Computed values

r²SCAN+rVV10 run on single In atom on freestanding pristine monolayer 1T-ZrS₂ (remark: this method missed its lab check; may not be converged) finished: energy relative to the free atom (at the transition state for passing through) = 2.73 eV, energy relative to bulk In (at the transition state for passing through) = 5.37 eV
HSE06+rVV10 on r²SCAN+rVV10 geometries run on one Mo atom adsorbed on 2% biaxially tensile-strained free-standing pristine monolayer 1H-WSe₂ (remark: the same calculation in r2SCAN+rVV10 missed its lab check; the top is a crossing of two electronic states) finished: energy relative to the free atom (at the transition state for passing through) = 0.02 eV